scalar-relativistic ωB97M-V predicts that the Li + C system (two neutral atoms in free space) (lowest electronic state found, relative to the separated-atom limit) (remark: not checked against measurements) has a pair interaction energy at an interatomic distance of 0.6 Å of 35.98 eV, a pair interaction energy at an interatomic distance of 0.7 Å of 23.07 eV, a pair interaction energy at an interatomic distance of 0.8 Å of 15.58 eV, a pair interaction energy at an interatomic distance of 0.9 Å of 10.63 eV, a pair interaction energy at an interatomic distance of 1 Å of 7.052 eV and a pair interaction energy at an interatomic distance of 1.1 Å of 4.427 eV.